DFT results

## trigonal Ag2 Br6 Cd4 I18 Mg7 (#149), temperature: 300
PET-OMAD, anharmonic (SCPH), static frequency at 300 K, on a structure that the potential relaxed and DFT didn't results
lowest static optical phonon frequency at Γ (SCPH, ML potential, 300 K): 15 cm-1

## orthorhombic As1 Cs1 In2 Sb1 (#59), temperature: 300
PET-MAD, anharmonic (SCPH), static frequency at 300 K, on a structure that the potential relaxed and DFT didn't results
lowest static optical phonon frequency at Γ (SCPH, ML potential, 300 K): 15 cm-1

## Ti5Be2B8 (Amm2), temperature: 300
PET-OMAD, anharmonic (SCPH), static frequency at 300 K, on a structure that the potential relaxed and DFT didn't results
lowest static optical phonon frequency at Γ (SCPH, ML potential, 300 K): 253 cm-1

## Mg2CdI6 (P42/mnm), temperature: 300
PET-OMAD, anharmonic (SCPH), static frequency at 300 K, on a structure that the potential relaxed and DFT didn't results
lowest static optical phonon frequency at Γ (SCPH, ML potential, 300 K): 1 cm-1

## rhombohedral intermetallic InBi3 (#166), temperature: 300
PET-MAD, anharmonic (SCPH), static frequency at 300 K, on a structure that the potential relaxed and DFT didn't results
lowest static optical phonon frequency at Γ (SCPH, ML potential, 300 K): 32 cm-1

## cubic MnO (manganese oxide) (#225), temperature: 300
PET-OMat, anharmonic (SCPH), static frequency at 300 K, on a structure that the potential relaxed and DFT didn't results
lowest static optical phonon frequency at Γ (SCPH, ML potential, 300 K): 248 cm-1

## TiCuAu3 (Cm), temperature: 300
PET-OMat, anharmonic (SCPH), static frequency at 300 K, on a structure that the potential relaxed and DFT didn't results
lowest static optical phonon frequency at Γ (SCPH, ML potential, 300 K): 79 cm-1

## tetragonal Mn3FeO4 (manganese iron oxide) (#121), temperature: 300
PET-OMat, anharmonic (SCPH), static frequency at 300 K, on a structure that the potential relaxed and DFT didn't results
lowest static optical phonon frequency at Γ (SCPH, ML potential, 300 K): 109 cm-1

## monoclinic Bi2Ti2O7 (bismuth titanium oxide) (#4), temperature: 300
PET-MAD, anharmonic (SCPH), static frequency at 300 K, on a structure that the potential relaxed and DFT didn't results
lowest static optical phonon frequency at Γ (SCPH, ML potential, 300 K): 32 cm-1

## Ca2Cu9Au (Immm), temperature: 300
PET-MAD, anharmonic (SCPH), static frequency at 300 K, on a structure that the potential relaxed and DFT didn't results
lowest static optical phonon frequency at Γ (SCPH, ML potential, 300 K): 74 cm-1